Computed values

PdAuCuIn [Pmmm] | HSEsol+SOC | density of states within about 0.2 eV of the Fermi level 0.310 states/eV per atom | mean Fermi velocity 8.756 10⁵ m/s
Hf2CrPd [Fm-3m] | PBEsol | density of states within about 0.2 eV of the Fermi level 0.755 states/eV per atom | mean Fermi velocity 2.490 10⁵ m/s | shear modulus (Hill average) 59.94 GPa | Young's modulus (Hill average) 160.7 GPa | elastic constant C11 259.2 GPa | elastic constant C12 122.3 GPa
tetragonal YLuAgO$_2$ [I4mm, #107] | PBEsol | density of states within about 0.2 eV of the Fermi level 0.193 states/eV per atom | shear modulus (Hill average) 37.96 GPa | Young's modulus (Hill average) 99.49 GPa | elastic constant C11 156.9 GPa | elastic constant C12 79.45 GPa | elastic constant C13 49.20 GPa
orthorhombic Cu$_3$Ni$_3$Sn$_2$ [Fmmm, #69], -1.5% biaxial strain in the (100) plane | OFR2 | density of states within about 0.2 eV of the Fermi level 0.542 states/eV per atom